Simulation summary

| formula | space group | system | functional | remark | result |
|---|---|---|---|---|---|
| zircon-type HfSiO4 | - | Co incorporated on the Hf sublattice (CoHf), charge -2, spin 3/2, about Cs symmetry, nucleus: Si with 4 O at 1.60 to 1.63 Å, 3.49 Å from the atom with the most spin | DFT-HSE06 | the isotropic part lacks core polarization | ²⁹Si A-tensor principal component of least magnitude -2.42 MHz; intermediate-magnitude principal value of the ²⁹Si hyperfine tensor -2.56 MHz; silicon-29 hyperfine interaction along the principal axis of strongest coupling -4.08 MHz |
| gas-phase dissociative electron attachment e⁻ + IrCp(OH2) → Ir(OH2)⁻ (as loosely held pieces) + Cp | - | - | CCSD(T)//ωB97X-D3(BJ) | not checked against measurements; a ground state's spin is unsure | 0 K thermochemical limit for the reaction 1.79 eV |
| baddeleyite-type HfO2 | - | Ba-vacancy pair (BaHf–VO), 3-coordinate O site, mean O–Hf bond length 2.08 Å, spin-only moments 0 μB (charge 0) and 1 μB (charge -1) | HISS | the host also self-traps holes; such values missed their lab check | PL band width W(0 K) for hole capture by the -1 state 0.52 eV |
| the gas-phase dissociation GeH3(OSiMe3) → GeH3 + OSiMe3 | - | - | CCSD(T)//ωB97X-D3(BJ) | not checked against measurements | bond dissociation energy D_0 4.54 eV |
| elementary step N2H4* → NH2NH* + H* on CH2CHCH2-covered Ir(111) with 2.9 preadsorbed CH2CHCH2 per nm² | - | slab area 1.03 × 10⁻¹⁴ cm² per cell | RPBE//rev-vdW-DF2 | - | transition-state energy relative to the adsorbed reactant 0.87 eV; change in apparent activation energy relative to the clean surface, both measured from the gas phase 0.97 eV |
| amorphous GaZnO_x (Ga/Zn = 1/1) | - | O atom (bonded to 1 Ga and 3 Zn at 1.84 to 2.11 Å) (the lower in coupling of 2 such), pristine structure from quench run 7 | r2SCAN with semicore states | such values missed their lab check; a learned potential made the glass | C_Q(¹⁷O) -2.66 MHz |
| iridium silicide IrSi | Pnma, orthorhombic | chlorine trapped by the iridium vacancy, 4 Si and 1 Ir around the chlorine atom | r2SCAN+rVV10 on rescaled r2SCAN geometries | not checked against measurements; the small cell strains the interstitial, raising its energy | binding energy of interstitial chlorine to the vacancy excluding ZPE (positive for attraction) 3.44 eV; zero-point-corrected vacancy binding energy E_bind of interstitial Cl (ZPE from r2SCAN, positive when binding is favorable) 3.46 eV |
| silicon impurity diffusion along the Σ7 [-111](321) STGB of FCC rhodium | - | - | RPBE | the same calculation in r2SCAN missed its lab check | E_a along [-111], with any defect formation energy included 1.94 eV; E_a along [1-45], with any defect formation energy included 2.08 eV |
| amorphous SiO2 slab with an areal density of 4.1 OH per nm² | - | etch step (*O)2Si(OH)2 + HF(g) + NH3(g) → (*O)SiF(OH)2 + *OH + NH3(g) (HF breaking the Si-O back bond, with NH3 as the proton's relay), initial d(Si–O) = 1.60, 1.63, 1.64, 1.64 Å at one Si site, 1.45 nm² supercell | ωB97M-V//r2SCAN+rVV10 | not checked against measurements; a proton is already shared or passed in the adsorbed state; one patch of a glass that a learned potential made; one site of one small amorphous model; the surface is metastable, as it has a lower form | initial-state coadsorption energy E_coads for both molecules (negative values indicate binding) -1.62 eV |
| Hf0.5Zr0.5O2 in the antipolar Pbca structure, dual-substituted on the cation sublattice with 9.38% Y and 9.38% V | - | cell and ions relaxed to zero stress, single Hf13Zr13Y3V3O64 SQS cell | DFT-PBEsol | not checked against measurements; the polar phase is strongly distorted | total energy difference with respect to the polar Pca2_1 polymorph 15.3 meV per formula unit |
| non-crystalline InGaZnO4 | - | O atom (bonded to 1 In, 2 Ga and 1 Zn; 2.75 Å from the defect) at an O vacancy with one H 2.6 Å away (charge -1; as H on metal; the missing O was bonded to 1 In, 1 Ga and 1 Zn; the metals nearest to the vacant site are In at 1.5 Å, Ga at 1.6 Å, Ga at 2.6 Å, Ga at 3.5 Å and Ga at 3.6 Å) | LAK on r2SCAN geometries | such values missed their lab check; a learned potential made the glass; the structure isn't a minimum in HSE06; metals trap two of the electrons, and in HSE06 such forms are almost never as stable as charge +1 | C_Q(¹⁷O) 2.48 MHz |
| amorphous InGaO_x (In/Ga = 1/1) | - | In atom (bonded to 5 O; 2.67 Å from the defect) at an O vacancy holding one H (charge -1; as H on metal; the missing O was bonded to 2 In and 2 Ga; nearest metals Ga at 2.3 Å, In at 2.3 Å, Ga at 2.5 Å, In at 2.7 Å and Ga at 2.8 Å) | HSE06 on r2SCAN geometries | such values missed their lab check, which had only other elements; a learned potential made the glass; it may ionize in a larger cell; metals trap two of the electrons, and in HSE06 such forms are almost never as stable as charge +1 | ¹¹⁵In NMR quadrupolar coupling parameter C_Q 335 MHz |